{"compound": "zirconium trialuminide", "space_group": "P4/mmm", "method": "LDA", "remark": "doubtful", "⟨v_F⟩ [10⁵ m/s]": 4.565}